TaNbSi₃C₅ in P3m1, tungsten substitutional on tantalum, site fraction 1/4 | r²SCAN | density of electronic states g(E) within roughly 0.4 eV on either side of the Fermi level 0.321 states/eV per atom
Fe3C-type Pt₃Si, cobalt substitutional on platinum (site 2 of 2), site fraction 1/24 | HSE06 | density of electronic states g(E) within roughly 0.4 eV on either side of the Fermi level 0.226 states/eV per atom | spin polarization near the Fermi level -1.62 % | total spin moment per cell 1.899 μ_B | largest local magnetic moment (spin contribution) 1.971 μ_B
TaMnTe₂, sheet | r²SCAN | density of electronic states g(E) within roughly 0.4 eV on either side of the Fermi level 0.590 states/eV per atom | spin polarization near the Fermi level -1.97 % | largest local magnetic moment (spin contribution) 2.056 μ_B
MgCo₆P₄ in P6̄m2, antimony substitutional on phosphorus (9-fold site), site fraction 1/12 | PBEsol | density of electronic states g(E) within roughly 0.4 eV on either side of the Fermi level 0.615 states/eV per atom
ScZrSnC in P-6m2, N substituting for C, 1 in 8 | r2SCAN+D3(BJ) | density of electronic states g(E) within roughly 0.4 eV on either side of the Fermi level 0.326 states/eV per atom
BaAgSi in P2₁3 | TASK | density of electronic states g(E) within roughly 0.4 eV on either side of the Fermi level 0.452 states/eV per atom
CaMnIrGe₂ in I4̄m2 | r²SCAN | density of electronic states g(E) within roughly 0.4 eV on either side of the Fermi level 0.362 states/eV per atom | spin polarization near the Fermi level 13.24 % | Voigt–Reuss–Hill shear modulus 58.49 GPa | Young's modulus (Voigt–Reuss–Hill average) 146.4 GPa | C11 164.7 GPa | C12 49.35 GPa
Ti₂Bi in I4/mmm, tin substitutional on bismuth, site fraction 1/10 | PBEsol | density of electronic states g(E) within roughly 0.4 eV on either side of the Fermi level 1.206 states/eV per atom
Ni₃Al₈ in C2/m, copper substitutional on nickel (next to 12 Al), site fraction 1/9 | LDA | density of electronic states g(E) within roughly 0.4 eV on either side of the Fermi level 0.459 states/eV per atom
MgCrFe₂B₄ in Pmmm | HSEsol | density of electronic states g(E) within roughly 0.4 eV on either side of the Fermi level 0.158 states/eV per atom | spin polarization near the Fermi level 8.51 % | largest local magnetic moment (spin contribution) 2.184 μ_B
MnRh2Ga in Fm-3m | PBEsol | density of electronic states g(E) within roughly 0.4 eV on either side of the Fermi level 0.592 states/eV per atom | spin polarization near the Fermi level 78.78 % | largest local magnetic moment (spin contribution) 3.407 μ_B
LiCu₃MnSe₄ in P4̄3m, neutral manganese antisite on the lithium site, 36-atom supercell | LDA | density of electronic states g(E) within roughly 0.4 eV on either side of the Fermi level 0.408 states/eV per atom | spin polarization near the Fermi level 77.59 % | total spin moment per cell 18 μ_B | largest local magnetic moment (spin contribution) 3.741 μ_B